Simulation summary

Ag5In [No. 189] by MACE-MPA-0 (machine-learned potential) => Voigt–Reuss–Hill shear modulus 22.34 GPa, polycrystalline Young's modulus (Hill) 60.58 GPa, elastic constant C11 100.8 GPa, elastic constant C12 62.55 GPa, elastic constant C13 47.60 GPa, elastic constant C33 114.0 GPa
BaSrCaAs2 [No. 36] by PET-OMAD-S+D3(BJ) (machine-learned potential) (remark: doubtful: it relaxed to a cell whose proportions differ from the given one's by over 8%) => Voigt–Reuss–Hill shear modulus 20.72 GPa, polycrystalline Young's modulus (Hill) 52.10 GPa, Hill-averaged Poisson ratio 0.257, polycrystalline longitudinal sound velocity 3.736 km s⁻¹, polycrystalline shear wave velocity 2.137 km s⁻¹, Debye temperature derived from elastic moduli 226.6 K
BaHgGa2Al [No. 119] by PET-MAD-S 1.6 (machine-learned potential) => Voigt–Reuss–Hill shear modulus 31.53 GPa, polycrystalline Young's modulus (Hill) 77.81 GPa, elastic constant C11 84.56 GPa, elastic constant C12 22.89 GPa, elastic constant C13 35.17 GPa, elastic constant C33 84.01 GPa
MoRhCu2 [No. 123] by PET-MAD-S 1.6 (machine-learned potential) (remark: doubtful: the cell is unstable against strain in DFT) => Voigt–Reuss–Hill shear modulus 36.25 GPa, polycrystalline Young's modulus (Hill) 102.0 GPa, elastic constant C11 240.7 GPa, elastic constant C12 221.5 GPa, elastic constant C13 145.7 GPa, elastic constant C33 190.4 GPa
MgPdAu6 [I4/mmm] by EAM (force field) => Voigt–Reuss–Hill shear modulus 28.15 GPa, polycrystalline Young's modulus (Hill) 79.34 GPa, elastic constant C11 162.9 GPa, elastic constant C12 136.1 GPa, elastic constant C13 136.4 GPa, elastic constant C33 166.8 GPa
La2SnSe [No. 166] by PET-OMat-S (machine-learned potential) => Voigt–Reuss–Hill shear modulus 21.72 GPa, polycrystalline Young's modulus (Hill) 57.23 GPa, elastic constant C11 76.14 GPa, elastic constant C12 35.98 GPa, elastic constant C13 43.85 GPa, elastic constant C33 70.08 GPa
YHS2 [No. 31] by MACE-MPA-0+D3(BJ) (machine-learned potential) => Voigt–Reuss–Hill shear modulus 17.32 GPa, polycrystalline Young's modulus (Hill) 42.90 GPa, maximum phonon frequency at Γ (simulation cell) 2525 cm^-1, Hill-averaged Poisson ratio 0.239
Sc4Ag4Al3In [No. 44] by PET-OMat-S (machine-learned potential) => Voigt–Reuss–Hill shear modulus 40.54 GPa, polycrystalline Young's modulus (Hill) 103.7 GPa, maximum phonon frequency at Γ (simulation cell) 295.3 cm^-1, ScAgIn–ScAgAl mixing energy (P-6m2 endmembers as reference) 4.046 meV per atom, Hill-averaged Poisson ratio 0.279, polycrystalline longitudinal sound velocity 4.818 km s⁻¹
Sc2Rh3In2 [No. 166] by MACE-MPA-0 (machine-learned potential) => Voigt–Reuss–Hill shear modulus 47.09 GPa, polycrystalline Young's modulus (Hill) 123.8 GPa, elastic constant C11 180.9 GPa, elastic constant C12 80.13 GPa, elastic constant C13 75.29 GPa, elastic constant C33 176.6 GPa
antiperovskite Ca3SnO [No. 221] by PET-OMAD-S (machine-learned potential) => Voigt–Reuss–Hill shear modulus 46.12 GPa, polycrystalline Young's modulus (Hill) 110.0 GPa, elastic constant C11 109.2 GPa, elastic constant C12 34.59 GPa, elastic constant C44 53.13 GPa, Hill-averaged Poisson ratio 0.192
TaWCN [No. 31] by MACE-MPA-0 (machine-learned potential) (remark: doubtful: it relaxed to a cell whose proportions differ from the given one's by over 8%) => Voigt–Reuss–Hill shear modulus 106.8 GPa, polycrystalline Young's modulus (Hill) 278.6 GPa, Hill-averaged Poisson ratio 0.305, polycrystalline longitudinal sound velocity 4.961 km s⁻¹, polycrystalline shear wave velocity 2.629 km s⁻¹, Debye temperature derived from elastic moduli 399.5 K
Zn5Hg3S8 [P3m1] by PET-OMat-S (machine-learned potential) => Voigt–Reuss–Hill shear modulus 24.32 GPa, polycrystalline Young's modulus (Hill) 64.14 GPa, elastic constant C11 87.07 GPa, elastic constant C12 42.77 GPa, elastic constant C13 38.72 GPa, elastic constant C33 120.3 GPa
CdZn5S4Te2 [No. 8] by Stillinger-Weber (force field) => Voigt–Reuss–Hill shear modulus 33.29 GPa, polycrystalline Young's modulus (Hill) 88.22 GPa, Hill-averaged Poisson ratio 0.325, polycrystalline longitudinal sound velocity 5.165 km s⁻¹, polycrystalline shear wave velocity 2.629 km s⁻¹, Debye temperature derived from elastic moduli 305.6 K
NaScTiPbO6 [R3] by PBEsol => Voigt–Reuss–Hill shear modulus 61.13 GPa, polycrystalline Young's modulus (Hill) 159.5 GPa, elastic constant C11 249.0 GPa, elastic constant C12 113.9 GPa, elastic constant C13 79.50 GPa, elastic constant C33 196.1 GPa
Nb4Ni [Fmmm] by PET-OMat-S (machine-learned potential) => Voigt–Reuss–Hill shear modulus 47.09 GPa, polycrystalline Young's modulus (Hill) 129.6 GPa, Hill-averaged Poisson ratio 0.377, polycrystalline longitudinal sound velocity 5.290 km s⁻¹, polycrystalline shear wave velocity 2.354 km s⁻¹, Debye temperature derived from elastic moduli 308.6 K
TaNbBi2O10 [No. 38] by SevenNet-0 (machine-learned potential) => Voigt–Reuss–Hill shear modulus 17.21 GPa, polycrystalline Young's modulus (Hill) 44.35 GPa, Hill-averaged Poisson ratio 0.289, polycrystalline longitudinal sound velocity 3.332 km s⁻¹, polycrystalline shear wave velocity 1.816 km s⁻¹, Debye temperature derived from elastic moduli 224.6 K
MgCd3SeS3 [No. 38] by MACE-MPA-0 (machine-learned potential) => Voigt–Reuss–Hill shear modulus 14.42 GPa, polycrystalline Young's modulus (Hill) 39.36 GPa, maximum phonon frequency at Γ (simulation cell) 281.3 cm^-1, Hill-averaged Poisson ratio 0.364, polycrystalline longitudinal sound velocity 4.008 km s⁻¹, polycrystalline shear wave velocity 1.851 km s⁻¹
CsCl-type CsI [Pm-3m] by LDA => Voigt–Reuss–Hill shear modulus 10.19 GPa, polycrystalline Young's modulus (Hill) 25.51 GPa, elastic constant C11 29.86 GPa, elastic constant C12 10.76 GPa, elastic constant C44 10.64 GPa; vs experimental value: shear modulus 7.2 GPa, Young's modulus 18 GPa (cubic, 293 K, polycrystal average from single-crystal data), C11 24.46 GPa (CsCl type, single crystal, 298 K), C12 6.7 GPa (300 K), C44 6.29 GPa (CsCl type, single crystal, 298 K, adiabatic)
SrAg2SnSi [No. 107] by PET-OMAD-S (machine-learned potential) => Voigt–Reuss–Hill shear modulus 30.37 GPa, polycrystalline Young's modulus (Hill) 79.05 GPa, elastic constant C11 109.4 GPa, elastic constant C12 26.43 GPa, elastic constant C13 56.91 GPa, elastic constant C33 103.4 GPa
In2GaAlSb3P [No. 8] by SevenNet-l3i5 (machine-learned potential) => Voigt–Reuss–Hill shear modulus 19.20 GPa, polycrystalline Young's modulus (Hill) 50.33 GPa, maximum phonon frequency at Γ (simulation cell) 307.4 cm^-1, Hill-averaged Poisson ratio 0.310, empirically predicted hardness HV 2.900 GPa, polycrystalline longitudinal sound velocity 3.781 km s⁻¹
CuNi4Al5 [No. 123] by PET-OMat-S (machine-learned potential) => Voigt–Reuss–Hill shear modulus 66.49 GPa, polycrystalline Young's modulus (Hill) 173.5 GPa, elastic constant C11 189.5 GPa, elastic constant C12 130.0 GPa, elastic constant C13 127.1 GPa, elastic constant C33 187.6 GPa
CuScAl4O8 [No. 160] by SevenNet-0 (machine-learned potential) => Voigt–Reuss–Hill shear modulus 80.16 GPa, polycrystalline Young's modulus (Hill) 211.1 GPa, elastic constant C11 303.3 GPa, elastic constant C12 129.4 GPa, elastic constant C13 129.0 GPa, elastic constant C33 348.7 GPa
GeSi4C4Sn [No. 156] by PET-OMat-S (machine-learned potential) => Voigt–Reuss–Hill shear modulus 56.47 GPa, polycrystalline Young's modulus (Hill) 149.1 GPa, elastic constant C11 200.4 GPa, elastic constant C12 95.11 GPa, elastic constant C13 105.3 GPa, elastic constant C33 239.6 GPa
CaLiAs [No. 139] by HSE06 => Voigt–Reuss–Hill shear modulus 24.95 GPa, polycrystalline Young's modulus (Hill) 62.94 GPa, elastic constant C11 104.5 GPa, elastic constant C12 19.19 GPa, elastic constant C13 12.21 GPa, elastic constant C33 99.95 GPa
In2GaSe3 [No. 12] by PET-OMat-S+D3(BJ) (machine-learned potential) => Voigt–Reuss–Hill shear modulus 14.52 GPa, polycrystalline Young's modulus (Hill) 36.41 GPa, maximum phonon frequency at Γ (simulation cell) 256.5 cm^-1, GaSe–InSe mixing energy (C2/m endmembers as reference) 5.074 meV per atom, Hill-averaged Poisson ratio 0.253
La6SbAs2Te3 [C2/m] by PET-MAD-S 1.6 (machine-learned potential) => Voigt–Reuss–Hill shear modulus 29.03 GPa, polycrystalline Young's modulus (Hill) 74.45 GPa, maximum phonon frequency at Γ (simulation cell) 153.4 cm^-1, La2AsTe–La2SbTe mixing energy (P4/mmm endmembers as reference) -3.842 meV per atom, Hill-averaged Poisson ratio 0.282, polycrystalline longitudinal sound velocity 3.901 km s⁻¹
HfInN2 [P4/mmm] by PET-OMAD-S (machine-learned potential) => Voigt–Reuss–Hill shear modulus 90.76 GPa, polycrystalline Young's modulus (Hill) 237.5 GPa, maximum phonon frequency at Γ (simulation cell) 506.3 cm^-1, HfN–InN mixing energy (Fm-3m endmembers as reference) 162.1 meV per atom, Hill-averaged Poisson ratio 0.308, polycrystalline longitudinal sound velocity 5.470 km s⁻¹
ZrPtCoAl [No. 216] by PET-OMat-S (machine-learned potential) (remark: not the ground state) => Voigt–Reuss–Hill shear modulus 42.07 GPa, polycrystalline Young's modulus (Hill) 115.7 GPa, elastic constant C11 188.7 GPa, elastic constant C12 137.0 GPa, elastic constant C44 58.31 GPa, Hill-averaged Poisson ratio 0.375
AlInGa2O4F4 [No. 38] by PBEsol => Voigt–Reuss–Hill shear modulus 49.27 GPa, polycrystalline Young's modulus (Hill) 130.3 GPa, maximum phonon frequency at Γ (simulation cell) 738.7 cm^-1, AlGa3O4F4–AlIn3O4F4 mixing energy (P3m1 endmembers as reference) 26.40 meV per atom, Hill-averaged Poisson ratio 0.322, polycrystalline longitudinal sound velocity 6.243 km s⁻¹
AgCuCdSnTe4 [I-4] by MACE-MPA-0 (machine-learned potential) => Voigt–Reuss–Hill shear modulus 12.46 GPa, polycrystalline Young's modulus (Hill) 33.65 GPa, elastic constant C11 47.87 GPa, elastic constant C12 34.21 GPa, elastic constant C13 32.15 GPa, elastic constant C33 45.17 GPa
GaAl4N2As3 [R3m] by PET-OMat-S (machine-learned potential) => Voigt–Reuss–Hill shear modulus 35.24 GPa, polycrystalline Young's modulus (Hill) 92.87 GPa, elastic constant C11 119.2 GPa, elastic constant C12 62.10 GPa, elastic constant C13 53.91 GPa, elastic constant C33 199.1 GPa
Sn5Si7 [P3m1] by PET-OMAD-S (machine-learned potential) => Voigt–Reuss–Hill shear modulus 24.46 GPa, polycrystalline Young's modulus (Hill) 64.58 GPa, elastic constant C11 96.48 GPa, elastic constant C12 39.34 GPa, elastic constant C13 38.80 GPa, elastic constant C33 112.9 GPa